{"compound": "MnNiV2O7", "space_group": "C2", "method": "r2SCAN meta-GGA", "remark": "not the ground state", "mean Ni–neighbor distance (6 nearest neighbors) [Å]": 2.052, "mean Mn–neighbor distance (6 nearest neighbors) [Å]": 2.168}